Computed values

Task: estimate the r²SCAN result for BP3 (R-3m).
Answer: magnetic moment per atom 0.00 μ_B/atom